First-principles data

A neutral vacancy on the iridium sublattice (site 2 of 3) in trigonal Al6Ir3Rh (space group P3m1) (cell size N_atoms = 30) was studied in vdW-DF2, where its DOS near EF (about ±0.4 eV) equals 0.468 states/eV per atom. Within DFT (PBEsol), Cu substituting for Ag in SrAg2GaSn (space group I4mm) (1 in 10) is found to have a DOS near EF (about ±0.4 eV) of 0.430 states/eV per atom. tetragonal Au2BiY2 (space group P4/mbm) was studied in r2SCAN meta-GGA, where its volume equals 24.5 Å³ per atom. Within HSE06 hybrid DFT, a neutral vacancy on the oxygen sublattice (site 7 of 9) in trigonal La5LuO9 (space group P3m1) (cell size N_atoms = 45) is found to have a calculated largest gap near EF of 4.233 eV and a calculated energy gap between occupied and unoccupied states of 1.040 eV. Within DFT-LDA, LaRuFeP2 (space group I-4m2) (remark: doubtful: it includes the strain energy of another functional's geometry) is found to have an E_form of -1.07 eV atom⁻¹. Within HISS, the (001) surface of SrMg4 (space group I4/m) (10.6 Å film) is found to have a calculated band gap of 0.00 eV. Within r2SCAN meta-GGA, the (110) facet of cubic CaZn (space group Pm-3m) (20.4 Å slab) is found to have a DOS near EF (about ±0.2 eV) of 0.670 states/eV per atom. Within HSE06 hybrid DFT, a (0001) film of Au2In3 (film thickness ~13 Å) is found to have a DOS near EF (about ±0.2 eV) of 0.310 states/eV per atom. Within r2SCAN meta-GGA, W substituting for Sc in YSc2InN (space group P2/m) (1 in 12) is found to have a substitutional energy of 2.98 eV. The (10-10) surface of NiCuSn6 (space group R-3) (8.9 Å film) was studied in DFT (PBEsol) (remark: doubtful: the cells may differ in a second way, such as a distortion that only some of them made, so their differences needn't come from the stated change), where its DOS near EF (about ±0.2 eV) equals 0.472 states/eV per atom. Within HSE06+D3(BJ), monoclinic Pt2Se10SnV2 (space group Cm) is found to have a largest single-site spin moment (m_max) of 1.687 Bohr magnetons. As substituting for Ge in Al2GeS (space group I-42d) (1 in 8) was studied in DFT (PBEsol), where its calculated largest gap near EF equals 1.010 eV and its calculated energy gap between occupied and unoccupied states equals 0.000 eV.